Computed values

MoRhTaTi (space group F-43m), manganese-on-molybdenum substitution (Mn_{Mo}), on 1 of 8 sublattice sites by DFT-PBEsol -> DOS within ~0.4 eV of E_F 0.623 states/eV per atom
BaMgPdZn (space group R3m), indium-on-magnesium substitution (In_{Mg}), on 1 of 8 sublattice sites by r2SCAN+D3(BJ) -> DOS within ~0.4 eV of E_F 0.529 states/eV per atom
CNNbZr (space group Pmm2) by MS-B86bl -> DOS within ~0.4 eV of E_F 0.322 states/eV per atom
L12 Co3V, rhenium-on-vanadium substitution (Re_{V}), on 1 of 8 sublattice sites by DFT (LDA) -> DOS within ~0.4 eV of E_F 0.985 states/eV per atom